First-principles data

MgHg5S2Te4 in P3m1, trigonal (+1.2% biaxial strain in the (0001) plane) was studied in DFT (LDA), where its cell volume per atom equals 31 A^3/atom.